Simulation summary

Compound; Symmetry; Theory; Elongation of the equilibrium crystal shape; Equilibrium crystal shape (ECS) flatness; Wulff area ratio A_{hkl}/A_total for the dominant form [%]; Surface energy weighted by Wulff facet area fractions [J/m²]; Formation energy ΔEf for a 5 nm crystallite [eV per atom]; Degree of sphericity of the equilibrium crystal habit
ErAlGeO₅; Pbam, orthorhombic; r²SCAN; 1.09; 1.09; 31; 1.54; -2.914; 0.947